Computed values

crystal; space group; system; method; remark; result
monoclinic hafnium oxide; P21/c; pair made of silicon on the hafnium site and silicon on the hafnium site, net spin moment: 0 μB for charge -2, 1 μB for charge -3, metastable defect configuration for charge -2; DD-r2SCAN; "a lower electronic state was found; one charge is never the lowest (negative U); the pair isn't bound at some charges; one vibration describes it poorly; from an extrapolated curve; such values missed their lab check"; Huang Rhys factor (charge -3, from the geometry of charge -2) 89
OH-functionalized 4H-SiC(0001) with one group per top-layer Si atom; -; "band of the bend of OH bonded to Mo and Si (the lower in wavenumber of 2 such; one mode per cell) at the reacting site after the step O-H* + MoO2Cl2 → O-MoO2Cl* + HCl, 1.0 nm² surface cell"; r2SCAN+rVV10; "not checked against measurements; an idealized termination; the product may have lower forms"; infrared intensity (per cell, field normal to the surface) 14 km/mol
rutile tin dioxide; P42/mnm; pair made of gallium on the tin site and nitrogen on the oxygen site, charge -1, spin 1/2, about C2v symmetry, nucleus: N with 1 Ga at 2.03 Å and 2 Sn at 2.11 Å, part of the defect and with the most spin; hybrid DFT (HSE06); -; "isotropic ¹⁴N hyperfine coupling a 30.6 MHz; axial ¹⁴N hyperfine coupling b (A∥ = a + 2b) 41.5 MHz; quadrupole coupling eQVzz/h of ¹⁴N 4.22 MHz; field-gradient asymmetry η 0.09; net spin on the atom (in its Voronoi cell) 0.943 electrons; net s spin on the atom (in its PAW sphere) 0.023 electrons"
Ti segregated to a substitutional site at the Σ5 (310)[001] STGB in fcc Cu; -; uniaxial tensile strain along the GB normal at 0 K with fixed transverse dimensions, one titanium atom per 0.20 nm² of GB, bicrystal of 40 sites, 3.6 Å wide at its narrowest, 12 Å between GBs, strain measured from the undoped bicrystal's length; DFT (r2SCAN); -; "distance between the Cu-Ti neighbours that the load stretches most (at the highest stress) 3.90 Å; radius of the largest void, to the nearest nucleus (at the highest stress) 2.2 Å; largest lateral slip between neighbouring atoms (at the highest stress) 0.2 Å"
Co; Fm-3m; in tension along [111], other stresses relaxed; DFT (PBEsol); past the first instability in PBEsol; "stiffness of the softest long-wavelength acoustic wave (at 12.5% tensile strain) 26.0 GPa; stiffness of the softest long-wavelength acoustic wave (at 20% tensile strain) -0.3 GPa"
gas-phase ion-pair formation e⁻ + PCl2(hmds) → PCl(hmds)⁺ + Cl⁻ + e⁻; -; hmds: bis(trimethylsilyl)amido; r2SCAN-D4//ωB97X-D3(BJ); not checked against measurements; thermochemical threshold energy at 0 K 6.21 eV
V_N near the Si3N4/Al0.25Ga0.75N interface on the polar faces of Al0.25Ga0.75N; -; 3.9 Å deep in Al0.25Ga0.75N, measured from interface 1 (metal-polar (0001) face of Al0.25Ga0.75N against Si3N4), 4 Ga neighbours; hybrid DFT (HSE06); one site in one model; "net spin moment (charge state 0) 1 μB; shortest distance across the vacancy, Ga-Ga (charge state 0) 2.86 Å; largest Hirshfeld spin of one atom, on Ga (charge state 0) 0.29 μB"
subsurface interstitial H under the stepped Rh(211) surface; -; 1.4 H atoms/nm², most stable site 2.15 to 4.3 Å deep; RPBE on rescaled rev-vdW-DF2 geometries; -; absorption energy (H taken from gaseous ½ H2, negative if exothermic) 0.41 eV
GeS2 glass; -; reaction Ge-S + NH3 → Ge-NH2 + H-S of one molecule with one Ge-S bond, product state for one 2.14 Å Ge–S bond chosen for a low-energy transition state, attacked Ge bonded to 3 S, leaving S bonded to 2 Ge with a bond angle of 100°; r2SCAN+rVV10; "a learned potential made the glass; the attacked bond doesn't fully break"; "distance from the attacked Ge to the leaving S 2.35 Å; distance from the attacked Ge to the molecule's N 1.82 Å; distance from the molecule's N to the transferred H 2.79 Å; distance from the leaving S to the transferred H 1.37 Å"
aqueous oxidation of the Si-C bond in Si(OH)F2-CH3, a cluster model of a low-k organosilicate, by H2O2 with F⁻; -; 1 mol dm⁻³ preassociated etchant, 3 further water molecules treated explicitly, oxidation in more than one elementary step; ωB97M-V/SMD//B3LYP-D4; "this method missed its lab check; probably too high, as this functional overestimates saddles with a long O-O bond"; "gas-phase electronic part of the Gibbs energy barrier at 25 °C 29.2 kJ/mol; continuum solvation part of the Gibbs energy barrier at 25 °C 49.0 kJ/mol; zero-point part of the Gibbs energy barrier at 25 °C -1.5 kJ/mol; thermal enthalpy part of the Gibbs energy barrier at 25 °C -0.9 kJ/mol; entropic (-TΔS) part of the Gibbs energy barrier at 25 °C 53.7 kJ/mol"
one Ca atom on free-standing monolayer GaS with one S vacancy in the upper face; -; -; rev-vdW-DF2 on r2SCAN+rVV10 geometries; not checked against measurements; "barrier to pass through the sheet from where it lands (from above) 1.92 eV; barrier to pass through the sheet from where it lands (from below) 1.95 eV"
amorphous oxide of Ga and Zn in the atomic ratio 5:1; -; "Ga atom (bonded to 4 O; 3.71 Å from the defect) at an O vacancy holding one H (charge +1; as H on metal; the missing O was bonded to 3 Ga; nearest metals Ga at 1.8 Å, Ga at 2.1 Å, Ga at 2.9 Å, Ga at 3.1 Å and Ga at 3.7 Å)"; DFT (r2SCAN); "such values missed their lab check; a learned potential made the glass; includes a lasting rearrangement of the glass"; "quadrupole coupling C_Q of ⁷¹Ga -8.8 MHz; field-gradient asymmetry η 0.52"
c-boron arsenide; -; pair made of a boron vacancy and interstitial hydrogen, charge 0, C3v symmetry, local vibrational mode: the 2nd highest of 2, a bend or wag of H across its bond to As, 2-fold degenerate, in a phonon gap; HSE06 at r2SCAN's lattice; its lab check passed, but had no case like this; harmonic wavenumber (64-site cell, one k-point) 534 cm-1
AlSb (F-43m) with C replacing 3.12% of the Al atoms (5.4×10²⁰ cm⁻³); -; neutral dopant repeated periodically, cell clamped at the dopant-free r2SCAN+rVV10 lattice, SO coupling ignored; LAK on r2SCAN geometries; not checked against measurements; "theoretical mean energy of the minority-spin impurity band in the gap (above the valence band edge) 0.95 eV; theoretical bottom of the minority-spin impurity band in the gap (above the valence band edge) 0.58 eV; theoretical top of the minority-spin impurity band in the gap (above the valence band edge) 1.05 eV; filling of the minority-spin impurity band in the gap 6 %; share on C of the minority-spin impurity band in the gap 16 %; share on C's neighbors of the minority-spin impurity band in the gap 47 %"
bare Ir(111) surface; -; ordered monolayer of the phosphonic acid C11H25O3P (R-PO(OH)2 → RPO3H* + ½ H2, R = undecyl), surface density 4.49 molecules per nm², 2 in each cell; rev-vdW-DF2; "this kind of calculation missed its lab check; such changes were mostly too negative"; change in work function on coating -2.13 eV
the reaction Co(iPr-dad)2* → Co(CH3CH(CH3)NCHCNCH(CH3)CH3)(iPr-dad)* + H* on Co/Si-terminated CoSi(100) precovered with 1.9 N(CH3)2 per nm²; -; 1.56 nm² cell, iPr-dad: 1,4-diisopropyl-1,4-diazabutadiene; harmonic transition-state theory on r2SCAN+rVV10//rev-vdW-DF2; "the same calculation in rev-vdW-DF2 missed its lab check on clean surfaces' barriers; the energy of spin polarization is rev-vdW-DF2's; the slab's lower magnetic state isn't used; may be too fast, as any rise to the separated fragments isn't counted"; "log10 of the forward rate constant in s⁻¹ (200 °C) 8.1; log10 of the forward rate constant in s⁻¹ (300 °C) 9.5; log10 of the forward rate constant in s⁻¹ (400 °C) 10.5"
Hf2Si2O5N2 glass; -; reaction Si-O + HCl → Si-Cl + H-O of one molecule with one Si-O bond, site selected for a low-energy activated complex, Si–O distance 1.61 Å, first shell of 3 O and 1 N for the attacked Si and 2 Si for the leaving O, Si–O–Si = 176°; r2SCAN+rVV10; "barely checked against measurements; a learned potential made the glass; probably about 0.2 eV too low, to judge by coupled cluster on molecules; the search is unsure in glasses with a metal; includes the molecule's move from another atom, where it may react more easily; the attacked bond doesn't fully break; a higher saddle may lie on the way"; activation barrier (from the molecule's lowest state beside the bond) 0.78 eV
Hf(NH2)F3 on Hf/N-terminated HfN(100); -; -; rev-vdW-DF2; this method missed its lab check; formation energy (against Hf(s), HF(g), NH3(g) and H2(g)) -8.89 eV
pristine (10-10) face of AlN; -; ordered monolayer of the phosphonic acid C6H6F9O3P (R-PO(OH)2 → RPO3H* + H*, R = 1H,1H,2H,2H-perfluorohexyl, H* on a surface anion), surface density 2.16 molecules per nm², 1 in each cell; r2SCAN+rVV10 on rev-vdW-DF2 geometries; "not checked against measurements; protons moved, so the layer isn't quite the equation's product"; reaction energy per molecule (from the uncoated surface and the gas, negative if favourable) -7.53 eV
clean Mo(110) surface; -; "band of the Mo-F stretch of F bonded to Mo and W (mixed with the W-F stretch of F bonded to Mo and W; 2 modes per cell) at the reacting site after the step WF4* → WF3* + F* (earlier: WF6 dissociates at its bond to F, then the fragment gives F to the face), 1.1 nm² surface cell"; r2SCAN+rVV10; the product may have lower forms; "mean length of the stretching bonds 2.167 Å; Cartesian force constant between the bond's two atoms (along the bond) 4.9 eV/Å²; share of the named motion in the band 73 %"
dissociation of adsorbed SiBrCl3 into adsorbed SiBrCl2 and adsorbed Cl on the Si-terminated (021) surface of ZrSi2 (c < a < b setting); -; -; rev-vdW-DF2; "this method missed its lab check; DFT didn't follow the whole path"; "activation barrier from the adsorbed reactant 0.22 eV; energy of the transition state relative to the gas-phase reactant -0.18 eV"
theta-alumina; -; pair made of gallium on the aluminum site and silicon on the aluminum site, charge -1, C1 symmetry, local vibrational mode: the only one, mainly a stretch of O-Si; DFT (r2SCAN); -; "share of the mode's kinetic energy (on an O 1.65 Å from the defect's Si) 0.73; share of the mode's kinetic energy (on the defect's Si) 0.11; share of the mode's kinetic energy (on a nearby Al) 0.08"
(001)-oriented polar orthorhombic HfO2 (space group Pca2_1) between short-circuited (110)-oriented molybdenum electrodes; -; 8 cation planes thick, bcc Mo strained to fit the film, abrupt single-domain model, polarization counted from cubic fluorite, with 1/2 O removed for each outermost cation at its top interface, polarized toward the top interface; r2SCAN+rVV10; not checked against measurements; out-of-plane electric field in the film (negative if it opposes the polarization) -4.4 MV/cm
single Os atom adsorbed on monolayer MoSe2; -; -; r2SCAN+rVV10; "this method missed its lab check on barriers; the adatom is metastable, as it's lower once it enters or rearranges the surface; assumes that the spin changes freely along the path"; hopping diffusion barrier in the easiest direction 1.237 eV